Computed values

We ran GGA-PBEsol on Al diffusion along the Σ5 (001) twist grain boundary in bcc Mo (remark: the same calculation in r2SCAN missed its lab check) and found that its E<sub>a</sub> along [310], with any defect formation energy included is 2.67 eV, its E<sub>a</sub> along [-130], with any defect formation energy included is 2.67 eV, its change in diffusion activation energy from bulk to boundary (direction of lowest activation energy) is -1.60 eV and its lowest grain-boundary diffusion activation energy relative to bulk, including the segregation energy is -1.81 eV.
When an O atom (bonded to 3 In; 2.83 Å from the defect) at an O vacancy (charge 0; the missing O was bonded to 2 In and 1 Ga; nearest metals In at 1.3 Å, In at 1.9 Å, Ga at 2.6 Å, Zn at 3.1 Å and In at 3.9 Å) in amorphous In-Ga-Zn oxide (In:Ga:Zn = 4:1:1) is calculated with r²SCAN (remark: not checked against measurements; a learned potential made the glass; with the core hole its sign may differ), the O 1s XPS binding energy shift (initial-state approximation) referenced to the mean of all O sites in the defect-free film is -0.18 eV and the initial-state O 1s core-level shift (CLS) from the same atom's binding energy in the pristine structure is -0.16 eV.
When N on As's site next to S on As's site in zinc-blende GaAs (F-43m) (charge 0, spin 1/2, about Cs symmetry, nucleus: Ga with 4 As at 2.45 to 2.47 Å, 7.57 Å from the atom with the most spin) is calculated with HSE (remark: this charge is never the stable one; probably depends on the cell's size; rough, as it's sensitive to the k-mesh; the isotropic part lacks core polarization), the isotropic hyperfine parameter a(⁶⁹Ga) is 90.3 MHz and the dipolar hyperfine coupling T(⁶⁹Ga) (A∥ = A<sub>iso</sub> + 2T) is 1.89 MHz.
When (001)-oriented polar orthorhombic ZrO<sub>2</sub> (space group Pca2_1) between short-circuited titanium-terminated TiN(111) electrodes (8 cation planes thick, rock-salt TiN strained to fit the film, abrupt single-domain model, polarization counted from cubic fluorite, with 1 O removed for each outermost cation at its top interface, polarized away from the top interface) is calculated with r²SCAN+rVV10 (remark: not checked against measurements; a band edge is near the Fermi level in r2SCAN+rVV10, so carriers may spill into the film), the out-of-plane electric field E<sub>film</sub> (negative if opposed to the polarization P) is -4.9 MV/cm.
When a nearest-neighbor B<sub>Al</sub>–N<sub>i</sub> pair in AlN (charge +3, Cs symmetry) is calculated with r²SCAN (remark: the structure may be metastable in r2SCAN), the d<sub>min</sub>(N–N) at the defect is 1.296 Å, the average distance between the defect B atom and 3 neighboring N atoms is 1.460 Å and the total spin moment m<sub>spin</sub> is 0 Bohr magnetons.
We ran rev-vdW-DF2//PBE0-D3(BJ) on the gas-phase reaction CF2C(OH)CHC(CF3)OH → CF3C(O)CHC(CF2)OH + H (remark: not checked against measurements) and found that its ΔH_298K of reaction is 272.6 kJ mol⁻¹.
When an ordered monolayer of the aminosilane C12H29NSi (O-H* + R-SiMe2(NMe2) → O-SiMe2R* + HNMe2, R = octyl) on 4H-SiC(0001), with one OH on each top Si atom (2.44 molecules per nm², 1 per cell) is calculated with rev-vdW-DF2 (remark: this kind of calculation missed its lab check; on the hexagonally stacked one of this polytype's two terraces), the monolayer height, measured from the uncoated surface's highest atom to the molecules' highest atom with H omitted is 8.2 Å.
When the reaction Br(surface) + HF(g) → F(surface) + HBr(g) on Si(100)(2×1)-Br (one Br atop each dimer atom) with 6.8 F per nm² substituted for Br (1.18 nm² cell) is calculated with RPBE//r²SCAN+rVV10 (remark: r2SCAN+rVV10 missed its lab check on metals), the ΔE<sub>r</sub> averaged over coverage from 0 to this value is -0.24 eV and the interval-averaged reaction energy (coverage from 5.1/nm² to the current coverage) is -0.15 eV.
We ran rev-vdW-DF2 on a 4-atom Bi cluster on the hydroxylated m-HfO<sub>2</sub> (-111) surface, with terminal and bridging OH coverages of 2.3 and 2.3 nm⁻² (lowest form found, unreacted with the surface) (remark: the same calculation in r2SCAN+rVV10 missed its lab check) and found that its island binding energy per atom with respect to well-separated adatoms (> 0 if bound) is 1.63 eV, its E<sub>detach</sub> (one atom to an isolated adatom) is 2.65 eV, its mean adsorption energy per atom relative to free atoms (positive = exothermic) is 2.43 eV and its fragmentation energy, N → 2 + 2 atoms, both fragments adsorbed is 2.12 eV.
We ran rev-vdW-DF2 on single Cu atom adsorbed on θ-CuAl<sub>2</sub>(001) (Al termination) bearing 19.2 preadsorbed H per nm² (1.46 nm² cell) and found that its closest Cu(ads)–Al(surf) contact is 2.47 Å and its shortest Cu-Cu bond length at the adsorbate/surface interface is 2.52 Å.
We ran RPBE//r²SCAN+rVV10 on the etch step (*O)3SiF + HF(g) → (*O)2SiF2 + *OH (HF breaking the Si-O back bond, with a neighbouring group of the surface as the proton's relay) on (101) α-cristobalite SiO<sub>2</sub> bearing 4.9 NH<sub>2</sub> groups per nm² (1.63 nm² cell) (remark: r2SCAN+rVV10 missed its lab check on barriers; the surface is metastable, as it has a lower form) and found that its reaction barrier measured from the adsorbed initial state is 1.39 eV, its saddle-point energy relative to the separated-reactant asymptote is 0.96 eV and its reverse barrier height is 0.96 eV.
We ran optB88-vdW//rev-vdW-DF2 on the reaction Ir(CH2CHCH2)3* → Ir(CH2CHCH2)2* + CH2CHCH2* on Ir(211) precovered with 7.7 NH per nm² (1.82 nm² cell) (remark: the same calculation in rev-vdW-DF2 missed its lab check on clean surfaces' barriers) and found that its energy barrier for the surface reaction from the adsorbed initial state is 0.54 eV, its E<sub>a</sub>,app (from the gas-phase reactant) is -1.18 eV and its change in transition-state energy from the clean surface, with both energies relative to the gas is 3.95 eV.